Q: What does DFT-r2SCAN give for cubic Fr<sub>2</sub>PtF<sub>6</sub> (space group Fm-3m)?
A: The mean electron effective mass is 3.04 electron masses.

Q: What does DFT-r2SCAN give for tetragonal PbWO<sub>4</sub> (space group I4<sub>1</sub>/amd)?
A: The mean electron effective mass is 0.92 electron masses.

Task: estimate the rev-vdW-DF2 result for AgCN (space group R3m) (+0.5% biaxial strain in the (11-20) plane).
Answer: mean electron effective mass 0.64 electron masses

Task: estimate the DFT-r2SCAN result for rhombohedral NaRhS<sub>2</sub> (space group R-3m).
Answer: mean electron effective mass 0.40 electron masses

Task: estimate the DFT-PBEsol result for Rb3VSeTe3 (space group R3m).
Answer: mean electron effective mass 1.08 electron masses

Q: What does TPSS give for BaSr2CaS4 (space group Cmmm) (-3% biaxial strain in the (001) plane, other dimensions held) (remark: doubtful)?
A: The mean electron effective mass is 0.41 electron masses.

Q: What does SCAN+rVV10 give for trigonal Mg<sub>2</sub>Al<sub>2</sub>Se<sub>5</sub> (space group P-3m1) (at 2 gigapascals) (remark: doubtful)?
A: The mean electron effective mass is 0.39 electron masses.

Q: What does r²SCAN+D4 give for SbNS2Cl6 (space group Immm) (remark: doubtful)?
A: The mean electron effective mass is 2.38 electron masses.

Q: What does DFT-PBEsol give for LiSr2AuO4 (space group P4/mmm)?
A: The mean electron effective mass is 1.06 electron masses.

Q: What does DFT-PBEsol give for 21R-SiC (at 6 gigapascals)?
A: The mean electron effective mass is 0.50 electron masses.
Measurements on SiC (6H, P63mc) at ambient pressure find an electron mass of 0.61 m_e.

Task: estimate the DFT (LDA) result for monoclinic InTeCl (space group C2/m) (remark: doubtful: the cells may differ in a second way, such as a distortion that only some of them made, so their differences needn't come from the stated change).
Answer: mean electron effective mass 0.49 electron masses

Q: What does HSE06+D3(BJ) give for ZrSn2S6 (space group R-3)?
A: The mean electron effective mass is 0.49 electron masses.

Task: estimate the DFT-HSE06 result for monoclinic K<sub>2</sub>Al<sub>2</sub>S<sub>3</sub>Te (space group C2).
Answer: mean electron effective mass 0.30 electron masses

Task: estimate the DFT-PBEsol result for orthorhombic MgCaSTe (space group Amm2).
Answer: mean electron effective mass 0.21 electron masses

Task: estimate the r²SCAN+D3(BJ) result for tetragonal XeF<sub>4</sub> (space group I4/m) (at 4 gigapascals).
Answer: mean electron effective mass 1.78 electron masses

Task: estimate the DFT-r2SCAN result for stannite-type CuMn2InSe4 (space group I-42m) (-0.5% uniaxial strain along [110]).
Answer: mean electron effective mass 0.23 electron masses

Q: What does r²SCAN+D3(BJ) give for In2GaSe2S (space group P3m1) (+2.4% shear strain between [1-100] and [0001])?
A: The mean electron effective mass is 0.14 electron masses.

Task: estimate the DFT (LDA) result for orthorhombic ordered ZnS<sub>0.25</sub>Se<sub>0.75</sub> (space group Pmm2).
Answer: mean electron effective mass 0.10 electron masses

Q: What does DFT-r2SCAN give for monoclinic ordered Cs<sub>0.5</sub>Rb<sub>0.5</sub>O (space group C2/c)?
A: The mean electron effective mass is 1.07 electron masses.

Task: estimate the DFT (LDA) result for rocksalt SrS.
Answer: mean electron effective mass 0.41 electron masses

Q: What does r²SCAN+rVV10 give for Sn4H8N2S2 (space group C2/c) (-2% biaxial strain in the (001) plane)?
A: The mean electron effective mass is 0.67 electron masses.

Q: What does GLLB-SC give for Cd4GeSiO8 (space group P2/m)?
A: The mean electron effective mass is 0.24 electron masses.

Task: estimate the PBEsol+D3(BJ) result for trigonal Ga<sub>3</sub>Se<sub>2</sub>S (space group P3m1) (under biaxial strain of +1.5% in the (0001) plane).
Answer: mean electron effective mass 0.11 electron masses

Task: estimate the GFN1-xTB (tight binding) result for monoclinic ordered Sn<sub>0.5</sub>Si<sub>2.5</sub>N<sub>4</sub> (space group Pm) (remark: doubtful).
Answer: mean electron effective mass 1.20 electron masses